Calculations on Cs₂Na₂NpSe₄ (cesium sodium neptunium selenide) [C2/m, #12] with r2SCAN+rVV10 yield a conduction-band effective mass of 11.00 m0.
With r2SCAN, we obtain for Sr₂Cu(AsO₄)₂ [C2/m, #12] a conduction-band effective mass of 9.30 m0.
Calculations on Na₂SiP₂ [Ibam, #72] with r2SCAN yield a conduction-band effective mass of 0.67 m0.
Calculations on enargite-type Cu₃SbS₄ with HSE06 with spin–orbit coupling yield a conduction-band effective mass of 0.14 m0.
With r2SCAN, we obtain for Cs₃RbRu₂O₈ (cesium rubidium ruthenium oxide) [P-3m1, #164] a conduction-band effective mass of 18.00 m0.
With r2SCAN+rVV10, we obtain for C₁₅H₁₂F₂N₄O [P-1, #2] a conduction-band effective mass of 4.00 m0.
Calculations on Na₂CrTi₂S₆ (sodium chromium titanium sulfide) [C2/m, #12] with r2SCAN yield a conduction-band effective mass of 1.00 m0.
Calculations on Fr2Cu2F7 [C2/m] with r2SCAN yield a conduction-band effective mass of 10.00 m0.
With r2SCAN, we obtain for NaMgIrH4 [P21/m] a conduction-band effective mass of 0.59 m0.
With r2SCAN+rVV10, we obtain for C15H15BrO3 [P21] a conduction-band effective mass of 9.50 m0.
With r2SCAN+rVV10, we obtain for SeBrCl₃ [Cc, #9] a conduction-band effective mass of 1.20 m0.
With r2SCAN, we obtain for Na₂LiAgSe₂ (sodium lithium silver selenide) [Ibam, #72] a conduction-band effective mass of 0.22 m0.
Calculations on BaCr₂Se₄ (barium chromium selenide) [Pmmn, #59] with r2SCAN+rVV10 yield a conduction-band effective mass of 1.70 m0.
With r2SCAN, we obtain for Sr₇Hf(BO₃)₆ [R-3, #148] a conduction-band effective mass of 0.72 m0.
With r2SCAN, we obtain for Ag₉AlS₆ (silver aluminum sulfide) [P1, #1] a conduction-band effective mass of 0.15 m0.
Calculations on BaLa2BeO5 [P21/c] with r2SCAN yield a conduction-band effective mass of 3.10 m0.
With r2SCAN+rVV10, we obtain for Cs3AgCu2Cl8 [C2/m] a conduction-band effective mass of 4.70 m0.
With r2SCAN+U, we obtain for KPb₂UCl₈ (potassium lead uranium chloride) [P2/m, #10] a conduction-band effective mass of 0.86 m0.
Calculations on Na6IrO6 [R-3] with r2SCAN yield a conduction-band effective mass of 6.90 m0.
Calculations on LaMgMnSnO₆ [Pc, #7] with r2SCAN+U yield a conduction-band effective mass of 2.50 m0.
With r2SCAN+U, we obtain for TmYCr₂O₈ (thulium yttrium chromium oxide) [F222, #22] a conduction-band effective mass of 4.10 m0.
Calculations on RbUI2Br8 [P-1] with r2SCAN+rVV10 yield a conduction-band effective mass of 3.10 m0.
With r2SCAN, we obtain for half-Heusler TiPtSn a conduction-band effective mass of 0.82 m0.
Calculations on SrMg2BiSb [P3m1] with r2SCAN+rVV10 yield a conduction-band effective mass of 0.32 m0.
Calculations on RbAgZnSe2 [Cmme] with r2SCAN+rVV10 yield a conduction-band effective mass of 0.28 m0.
Calculations on Li4CoMnO6 [C2] with r2SCAN+U yield a conduction-band effective mass of 18.00 m0.
Calculations on Na₂CuPd₂O₆ (sodium copper palladium oxide) [C2/m, #12] with r2SCAN yield a conduction-band effective mass of 1.80 m0.
With r2SCAN+U, we obtain for sodium ferrate(V) [P2/c, #13] a conduction-band effective mass of 7.40 m0.
With r2SCAN+rVV10, we obtain for RbTlS [Pnma] a conduction-band effective mass of 0.61 m0.
With r2SCAN, we obtain for BiSb₃O₉ [P2₁/m, #11] a conduction-band effective mass of 1.40 m0.
With r2SCAN+rVV10, we obtain for C₁₂H₁₀Cl₃NO₃S [P2₁/m, #11] a conduction-band effective mass of 9.60 m0.
With r2SCAN+rVV10, we obtain for C₁₀H₈BiCl₃N₂ [P-1, #2] a conduction-band effective mass of 2.80 m0.